Calculated properties

Q: What does DD-RSH-CAM give for P on Al's site in CuAu-ordered GaAlAs2 (space group P-4m2) (an ordered alloy)?
A: The zero-phonon line for electron capture in charge state +2 is 1.13 eV, the Franck–Condon relaxation energy on electron trapping by the +2 charge state is 0.20 eV, the mean phonon energy ħω for electron capture at q = +2 is 28 meV, the lower-bound Huang-Rhys factor for capture of an electron by the defect with charge +2 is 7.0, the classical electron capture barrier for charge state +2 is 1.11 eV and the vertical emission energy for radiative electron capture by the +2 state is 0.94 eV.

Task: estimate the rev-vdW-DF2 result for the band of the bend of SiH bonded to three Si (2 modes per cell) beside the reacting site before the step H2O(g) → OH* + H* (at two bonded surface atoms (bare Si and bare Si)) on H-terminated Si(110) (apart from the reaction site) (cell area 1.3 nm²) (remark: not checked against measurements).
Answer: absolute IR intensity A per cell (E-field perpendicular to the surface) 1.2 km/mol

Task: estimate the HSE06 ΔSCF result for a Ge atom (bonded to 3 Ge at 2.48 to 2.50 Å; 0.0 Å from the defect's centre; 0.5 Å into the Ge from the interface) at a Ge dangling bond (backed by three Ge) (charge -1; 0.5 Å into the Ge from the interface) in a stack of Ge(110)–GeO$_2$ interface (remark: atoms' shifts narrowly missed their lab check; one small model of the interface).
Answer: Ge 2p CLS vs. the same atom with the defect absent -1.03 eV

Q: What does r2SCAN+rVV10 give for the ligand transfer F* + SnCl4 → Cl* + SnFCl3, which hands Cl to a top In atom (originally bonded to 6 F) on InF3(01-12) (1.17 nm² cell) (remark: this method missed its lab check on barriers; a higher saddle may lie on the way; a lower path may exist; a more strongly bound state lies off this path; the barrier may be largely the molecule's release from another site; the saddle may be that of another motion)?
A: The highest overall barrier between any state and a later state, with the desorption step counted is 1.66 eV.